Computed values

Task: estimate the r²SCAN result for AgAuZn₅ [P4/mmm, #123].
Answer: closest Au–Zn contact distance 2.62 angstrom and closest Ag–Zn contact distance 2.74 angstrom

Q: What does r2SCAN+rVV10 give for Cs₄Na₂BiAs [P-6m2, #187]?
A: The closest Na–As contact distance is 3.27 angstrom, the closest Na–Bi contact distance is 3.27 angstrom, the closest Cs–As contact distance is 3.79 angstrom and the closest Cs–Na contact distance is 3.79 angstrom.